r2SCAN+rVV10 run on a-HfO₂ (6.7 OH/nm²), reaction O-[C6H11]* + HfCp(NMe2)3 → O-Hf(C5H5)(NMe2)2* + [C6H11]NMe2 (HfCp(NMe2)3 = (cyclopentadienyl)tris(dimethylamido)hafnium) at a full inhibitor layer of 3-hexyne (bound by hexyne + H* → C6H11*; 2.5 per nm²), 1.19 nm² cell (remark: an unconfirmed saddle; one patch of a glass that a learned potential made) finished: dTS(C–N), reacting atoms = 1.94 angstrom, dTS(Hf–O), reacting atoms = 2.28 angstrom, dTS(C–O), reacting atoms = 1.39 angstrom, dTS(Hf–N), reacting atoms = 2.30 angstrom